Compound	Symmetry	Case	Theory	Remark	Result
anatase TiO2	I4_1/amd	substitutional Sc impurity at the Ti site (Sc_Ti), net spin 0 μB at charge +1 and 1 μB at charge 0	HSE	the same atoms are lower as another defect; the spin is unsure; may be a broken-symmetry spin state	ΔQ (+1/0) 2.51 amu^½ Å; largest atom displacement on changing charge state, +1/0 0.21 angstrom
amorphous In-Ga-Zn oxide (In:Ga:Zn = 2:3:1)	-	O atom (of a hydroxyl; neighbours Ga at 2.03 Å (which has 5 O), Ga at 2.05 Å (6 O), Ga at 2.28 Å (6 O); H at 0.978 Å; 0.98 Å from the defect) at interstitial H (charge +1; as a hydroxyl; nearest metals Ga at 2.4 Å, Ga at 2.5 Å, In at 2.7 Å, Ga at 2.9 Å and Ga at 3.0 Å)	HSE06 ΔSCF on r2SCAN geometries	a learned potential made the glass; without the cell's charged background, about 0.2 eV higher per unit of positive charge	O 1s BE shift vs. mean O BE of the defect-free film 1.30 eV
clean Rh(111)	-	ordered monolayer of the carboxylic acid C5H10O2 (R-COOH → RCOO* + ½ H2, R = butyl), 4.02 molecules per nm², 1 per cell	r2SCAN+rVV10 on rev-vdW-DF2 geometries	this kind of calculation missed its lab check; such changes were mostly too negative	work function difference (coated minus uncoated) -1.52 eV
gas-phase protolysis Pt(CH3)3Cp + PH3 → Pt(CH3)2(PH2)Cp + CH4	-	-	transition-state theory with Eckart tunneling on r2SCAN-D4//ωB97X-D3(BJ)	the same calculation in ωB97M-V missed its lab check on rates	log10(k∞/cm³ molecule⁻¹ s⁻¹) at 100 °C -33.9; log10(k∞/cm³ molecule⁻¹ s⁻¹) at 200 °C -29.7; log10(k∞/cm³ molecule⁻¹ s⁻¹) at 300 °C -26.9; log10(k∞/cm³ molecule⁻¹ s⁻¹) at 400 °C -24.9
α-cristobalite SiO2(101) surface with 4.9 single silanols/nm²	-	etch step (*NH)2(*O)SiF + HF(g) + H2O(g) → (*NH)2SiF2 + *OH + H2O(g) (HF breaking the Si-O back bond, with H2O as the proton's relay; NH in place of two of the site's O neighbours), 1.63 nm² cell	HSE06-D3(BJ)//r2SCAN+rVV10 with a ωB97M-V cluster correction	not checked against measurements	co-adsorption energy of the two reactant molecules (negative if bound) -1.17 eV; energy of reaction for infinitely separated reactants and products -0.01 eV; energy of reaction from infinitely separated reactants to surface-bound products prior to desorption -0.71 eV; desorption energy of the gas-phase product 0.70 eV
HfO2 (polar orthorhombic, No. 29) doped with Al and Mo on 6.25% and 3.12% of the cation sites respectively	-	stress-free, one quasi-random Hf29Al2MoO64 cell, single domain, axis 1 the long one and 3 along the polarization as counted from fluorite	LDA	not checked against measurements	stiffness tensor element c11 378 GPa; stiffness tensor element c22 400 GPa; stiffness tensor element c33 397 GPa; stiffness tensor element c23 135 GPa; stiffness tensor element c13 115 GPa; stiffness tensor element c12 146 GPa
amorphous SiOCN with 11% H (modelled as Si40O40N18C10H14)	-	reaction Si-N + HBr → Si-Br + H-N of one molecule with one Si-N bond, at one 1.78 Å bond picked as typical, with the attacked Si bonded to 1 O, 2 N and 1 C, and the leaving N to 3 Si at angles of 109° and 126° to the bond, with the molecule beside it, before it reacts	r2SCAN+rVV10	the glass is a bond-switching model	QTAIM charge of the attacked Si center 3.05 e; AIM charge on the departing nitrogen atom -2.29 e; Bader charge q of the Br from the incoming molecule -0.39 e; Bader charge on the transferred H atom 0.30 e
reaction Ti(CH3CH(CH3)O)2* + H* → Ti(CH3CH(CH3)O)* + CH3CH(CH3)OH* on Si/Ti-terminated Ti5Si3(0001)	-	-	harmonic transition-state theory on optB88-vdW//rev-vdW-DF2	the same calculation in rev-vdW-DF2 missed its lab check on barriers; the program warned about an electronic state	200 °C forward rate constant per site at unit coverages, log10(k/s⁻¹) -20.1; 300 °C forward rate constant per site at unit coverages, log10(k/s⁻¹) -14.1; 400 °C forward rate constant per site at unit coverages, log10(k/s⁻¹) -10.0; log10 of the site-normalized backward rate constant in s⁻¹ at unit coverages, 300 °C 8.2
bare wurtzite ZnO(10-10)	-	etch step *OH + *OH → *O + H2O(g) (H2O forming from OH and a neighbouring OH; once the site has reacted with 2 HBr), 1.34 nm² cell	r2SCAN+rVV10	the initial surface may have a lower form	energy of the highest occupied state of the initial slab, referenced to vacuum -6.08 eV; lowest unoccupied orbital energy of the initial slab on the absolute vacuum scale -4.82 eV
cubic ordered Ga0.875Al0.125As	F-43m	substitutional Au impurity at the Ga site (Au_Ga), an ordered alloy, on the 4a site with 4 As neighbours at a mean 2.46 Å	DD-RSH-CAM	spin-orbit coupling matters here, and is left out; may be too deep; less sure for a partly filled d or f shell; a less sure level	acceptor level (-/0) above Ev 0.51 eV; acceptor level (-/0) below Ec 1.20 eV
hydroxylated monoclinic HfO2(-111), with 2.3 terminal OH and 2.3 bridging OH per nm²	-	N atom (bonded to 2 C and Al) of intact adsorbed Al(NMe2)3, coverage 0.76 per nm²	r2SCAN ΔSCF on r2SCAN+rVV10 geometries	its lab check passed, but had no case like this	BE(N 1s) relative to E_vac of the surface prior to adsorption (single-line experimental calibration) 402.15 eV
bare Cu2O(111) surface	-	surface O atom (bonded to H, and to Si of the adsorbate; 2.0 Å above the adsorbate-free surface's top heavy atom) beside reacted SiH2(NHtBu)2 (split into C8H21N2Si (on Cu and O) and OH (with O from the slab, with no bond to the surface)), coverage 0.81 per nm²	HSE06 ΔSCF on r2SCAN+rVV10 geometries	its lab check passed, but had no case like this; another termination may be more stable; the surface is metastable, as it has a lower form; includes a rearrangement of the slab; other products may be lower	BE(O 1s) relative to E_vac of the surface prior to adsorption (single-line experimental calibration) 537.01 eV; ΔEB(O 1s) relative to the substrate line 1.34 eV
rhombohedral LaAlO3	R-3c	Li migration by the interstitial mechanism, path: the lowest for long-range travel, charge +1	r²SCAN	rough, as the host's stress is far from linear; depends on the cell's size; not checked against measurements	migration volume (positive if pressure raises the barrier) 2.8 Å3; biaxial strain sensitivity of the activation energy for migration, (001) plane, tension positive -154 meV/%; (∂Em/∂ε)_min over orientations, uniaxial stress along [100], tension positive -252 meV/%; max. dE_m/dε over orientations (uniaxial stress ∥ [100], tensile ε > 0) 74 meV/%
O-site F dopant in amorphous InGaZnO (In/Ga/Zn = 1/3/6)	-	mean over sites	HISS	a learned potential made the glass; not checked against measurements; a lower hop is often missed; one hop doesn't show how mobile it is	lowest single-hop migration barrier of F, charge +1 1.44 eV
bare (0001) face of beta-Si3N4	-	surface Si atom (bonded to 3 N and H; 0.4 Å below the adsorbate-free surface's top heavy atom) beside intact adsorbed SiH3(NiPr2), coverage 0.67 per nm²	PBEsol ΔSCF on r2SCAN+rVV10 geometries	its lab check passed, but had no case like this; the surface is metastable, as it has a lower form; at best metastable, as a reacted form is lower	BE(Si 2p3/2) relative to E_vac of the surface prior to adsorption (single-line experimental calibration) 106.86 eV; ΔEB(Si 2p3/2) relative to the substrate line 0.13 eV
reactant complex of the gas-phase ligand exchange TaH3Cp2 + AlH3 → TaH4Cp + AlH2Cp	-	singlet	ωB97X-D3(BJ)	-	Al-C internuclear distance for the bond formed in going from reactants to products 3.18 angstrom; Mayer bond order of the new Al–C bond made by the reaction 0.03